We ran PBEsol on a neutral vacancy on the In sublattice in ScInO3 in R32 (40-atom cell) and found that its mean outward displacement of first-shell atoms from the defect site is 0.207 Å and its max. displacement of host atoms is 0.268 Å.
When Al6P4SbAs in Cm is calculated with PET-MAD-S 1.6+D3(BJ) (machine-learned potential), the G_H is 42.07 GPa, the E_VRH is 105.8 GPa, the largest normal-mode wavenumber at the simulation cell's Brillouin-zone center is 438.6 1/cm and the ΔE_mix vs. Imm2 Al3P2As and Imm2 Al3P2Sb is 8.757 meV per atom.
When a TiMo(010) slab in Cmmm (13.8 Å film) is calculated with PBEsol, the density of states within about 0.2 eV of the Fermi energy is 1.127 states/eV per atom.
When a neutral vacancy on the Te sublattice in Cs2MnTe2 in C2/c (30-atom cell) is calculated with r2SCAN, the total spin moment m_s of the cell is 0.000 μB and the largest atomic spin magnetic moment is 4.501 μB.